DFT results

Crystal; Space group; Case; Functional; Remark; Result
α-quartz SiO2; P3221; Y on Si's site, charge 0, spin 1/2, about C1 symmetry, nucleus: O with 1 Si at 1.67 Å and 1 Y at 2.59 Å, with the most spin; DD-PBE0 on HSE06 geometries; -; "¹⁷O isotropic hyperfine coupling constant -55.1 MHz; anisotropic part b of the ¹⁷O hyperfine interaction (A∥ = a_iso + 2b) -137 MHz; ¹⁷O quadrupole coupling constant -15.8 MHz; N↑ − N↓ in the atom's Voronoi cell 0.945 electrons"
θ-Al2O3; C2/m; vacancy of Al, charge -1, spin 1, on the Al site with 4 O at a mean 1.77 Å, about C2h symmetry, nucleus: O with 4 Al at 1.80 to 2.05 Å, 2.62 Å from the atom with the most spin, mean of 4 alike; r2SCAN on HSE06 geometries; in a test radical the isotropic part was over 25% off the all-electron value; "¹⁷O isotropic hyperfine coupling constant -4.36 MHz; anisotropic part b of the ¹⁷O hyperfine interaction (A∥ = a_iso + 2b) -3.29 MHz"